* triclinic BaSrAmSbO₆ (#2): hybrid DFT (HSE06) calculated band gap 2.88 eV
* LaPdGa (Pnma): DFT (r2SCAN) permittivity at 633 nm (ε1) -2.1, permittivity at 633 nm (ε2) 16
* tetragonal YSc₂GaN (#123): DFT (r2SCAN) nearest neighbours (Sc–N) 2.21 Å, nearest neighbours (Y–N) 2.34 Å, nearest neighbours (Y–Ga) 3.12 Å
* rhombohedral Pb₃GeBr₈ (#166): r2SCAN+rVV10 mean Bader basin volume (Pb) 24.9 Å³, mean Bader basin volume (Ge) 19.0 Å³, mean Bader basin volume (Br) 38.2 Å³
* hexagonal Zr₄AuC₃ (#194): DFT (r2SCAN) states at the Fermi level per eV per atom of its element (Zr 4d) 0.53, states at the Fermi level per eV per atom of its element (Au 5d) 0.091, states at the Fermi level per eV per atom of its element (C 2p) 0.11
* monoclinic Pd₂Cu₅Au₅ (#12): DFT (r2SCAN) states at Fermi level with spin-orbit coupling 0.27 per eV per atom
* TiRuAl (Cmcm): DFT (r2SCAN) volume 14.7 Å³/atom
* TiCoIrSn (F-43m): DFT (r2SCAN) electrons per atom (filled shells, Sn 5s) 1.3, band centre from the valence band top (filled shells, Sn 5s) -9.29 eV, electrons per atom (filled shells, Sn 5p) 3.1, band centre from the valence band top (filled shells, Sn 5p) -4.57 eV
* monoclinic Rb₂Cr₄O₁₃ (#14): DFT (r2SCAN) hole mass (along c) 27 m_e
* tetragonal BaMg₂In₂ (#139): DFT (r2SCAN) elastic constant (C11) 72.3 GPa, elastic constant (C12) 11.5 GPa, elastic constant (C13) 25.3 GPa, elastic constant (C33) 61.3 GPa, elastic constant (C44) 28.2 GPa, elastic constant (C66) 21.8 GPa
* orthorhombic Li₂CuSiS₄ (#31): DFT (r2SCAN) volume 19.1 Å³/atom
* Pb2MgReO6 (Fm-3m): DFT (r2SCAN) (remark: metallic, and in good metals electrons carry most of the heat) bulk over shear modulus 2.22, longitudinal sound speed 4.94 km/s, transverse sound speed 2.62 km/s, mean sound speed 2.93 km/s, Debye temperature 375 K, minimum lattice thermal conductivity 1.0 W/(m K)